formula  space group  case  theory  remark  result
Zr_Se point defect in suspended monolayer 1T-ZrSe2  -  -  dielectric-dependent range-separated hybrid r²SCAN  such values missed their lab check  transition level above valence band (-1/-2) 1.84 eV; transition level below conduction band (-1/-2) -0.02 eV; transition level relative to the vacuum level (-1/-2) -4.65 eV
S diffusion along the coincidence interface of Cu(111) with β-Si3N4(0001)  -  domain-matched at 9:1 surface unit cells, 0° twist, Si3N4 carrying strains of -0.3% and -0.3%  r2SCAN  this method missed its lab check; an idealized interface  energy of the substitutional S above the most stable state of S there 0.00 eV; energy of the pair of substitutional S and a vacancy on Cu sites above the most stable state of S there 0.01 eV; energy of the S interstitial or interstitialcy above the most stable state of S there 0.26 eV
unsupported ultrathin film of rutile-phase TiO2 (P42/mnm) consisting of 10 cation planes parallel to (001)  -  2×2 supercell, 4 NH3 adsorbed on each surface per 84 Å² cell  one-shot HSE06 on r²SCAN+rVV10 orbitals and geometries  not checked against measurements; sensitive to the arrangement of H; one-shot gaps come out too wide in this compound; the k-mesh can miss a band edge  electron affinity (mean of both faces) 0.71 eV; calculated band gap (counting any surface states) 4.19 eV
copper dialuminide (CuAl2)  I4/mcm, No. 140  Co(Al) center, chemical potentials bounded by the elemental phases or spontaneous vacancy formation, competing compounds not considered  RPBE on r²SCAN geometries  not checked against measurements  solution energy (Cu-rich, Co from bulk Co) 0.52 eV; solution energy (Al-rich, Co from bulk Co) 0.75 eV
diamond cubic elemental silicon  -  Au(Si)–In(Si) complex, M_tot = 2 μ_B at q = 0, M_tot = 1 μ_B at q = -1  HSE06  the spin is unsure; such barriers missed their lab check, and real ones can be far lower  Marcus capture barrier (electron capture at charge 0) 0.24 eV; Marcus capture barrier (hole capture at charge -1) 0.48 eV
interstitial Co in amorphous GeSe2  -  q = 0 e, averaged over the simulation cells  r2SCAN  a learned potential made the glass; the guest binds to a flaw of the glass in some cells  Bader charge of Co (at the start of migration) 0.54 e; net spin moment (at the start of migration) 1.7 μB; distance from Co to its nearest atom (at the start of migration) 2.33 Å; strain energy of the glass (at the start of migration) 1.43 eV
OSG network (SiCOH) of composition Si27C18O45H54 with 1.5 silicon atoms per CH3 group  -  reaction Si-CH3 + HCl → Si-Cl + CH4 of one molecule with one Si-CH3 bond, single typical site: bond length 1.84 Å, Si under attack with 3 O and 1 C neighbors, departing C with 3 H and 1 Si neighbors and angles to the bond of 111°, 111° and 111°  PBE0-D3(BJ) on r²SCAN+rVV10 geometries  the glass is a bond-switching model  calculated gap of the cell at Γ (before the molecule comes) 7.88 eV; calculated gap of the cell at Γ (with the molecule beside it, before it reacts) 7.94 eV; calculated gap of the cell at Γ (at the transition state) 6.79 eV; calculated gap of the cell at Γ (in the product) 7.93 eV
t-Hf0.5Zr0.5O2:Be (P42/nmc) with 3.12% Be on the cation sublattice and 1.56% charge-compensating V_O on the O sublattice  -  -2% biaxial strain relative to the polar phase's (001) plane, lowest-energy orientation for this phase, one Zr16Hf15BeO63 SQS cell  LDA  not checked against measurements  shortest edge of the pseudocubic cell 4.895 Å; middle edge of the pseudocubic cell 5.051 Å; longest edge of the pseudocubic cell 5.087 Å